Within MACE-MPA-0 (machine-learned potential), La2CuN3 (lanthanum copper nitride) [Immm] (biaxially strained by -1.2% in the (100) plane) is found to have a strain energy per atom of 3.905 meV per atom and an average in-plane stress (tensile positive) of -3.487 GPa. Within SCAN, GeSiO4 [P-421m] (biaxially strained by -0.8% in the (001) plane) is found to have a strain energy per atom of 2.120 meV per atom and an average in-plane stress (tensile positive) of -4.238 GPa. Within rev-vdW-DF2, Sb8Se5STe6 [Cm] (-1.5% uniaxial strain along [100]) is found to have a strain energy per atom of 0.693 meV per atom and a uniaxial normal stress (compression negative) of -0.485 GPa. Within rigid-ion Morse (force field), BaSr2Mg3O6 (barium strontium magnesium oxide) [C2] (strained +4.5% in shear between [100] and [010]) is found to have a strain energy per atom of 2.241 meV per atom and a stress in shear of 0.990 GPa. Within r2SCAN, InGa3AlSb5 (indium gallium aluminum antimonide) [Cm] (+3% uniaxial deformation along [1-100]) is found to have a strain energy per atom of 6.391 meV per atom and a uniaxial normal stress (compression negative) of 2.312 GPa. Within WC, chalcopyrite AgAlSe2 [I-42d] (+1.6% uniaxial deformation along [110], cell otherwise fixed) is found to have a strain energy per atom of 1.654 meV per atom and a uniaxial normal stress (compression negative) of 1.507 GPa. Within PET-OMat-S+D3(BJ) (machine-learned potential), Hf2CN4 [P-3m1] (biaxially strained by +1% in the (0001) plane) is found to have a strain energy per atom of 2.582 meV per atom and an average in-plane stress (tensile positive) of 3.322 GPa. Ba3Ga4Ge2 [C2/m] (+1.5% biaxial strain in the (001) plane, other dimensions held) was studied in MACE-MPA-0 (machine-learned potential), where its strain energy per atom equals 3.418 meV per atom and its average in-plane stress (tensile positive) equals 1.234 GPa. Within LDA, rock-salt BaO [Fm-3m] (+4.5% shear strain between [001] and [110]) is found to have a strain energy per atom of 4.764 meV per atom and a stress in shear of 1.673 GPa. the Ir-Co-Ni compound IrCo5Ni [Cmmm] (biaxially strained by +1% in the (100) plane) was studied in r2SCAN (remark: doubtful), where its strain energy per atom equals 1.768 meV per atom and its average in-plane stress (tensile positive) equals 2.474 GPa. Within PET-OMat-S (machine-learned potential), the Au-Cu compound AuCu3 [I4/mmm] (+1.5% uniaxial deformation along [001]) is found to have a strain energy per atom of 0.627 meV per atom and a uniaxial normal stress (compression negative) of 1.030 GPa. Within r2SCAN+D3(BJ), Cr2S3Se [P3m1] (under biaxial strain of +1% in the (0001) plane, other dimensions fixed) is found to have a strain energy per atom of 2.623 meV per atom and an average in-plane stress (tensile positive) of 2.518 GPa.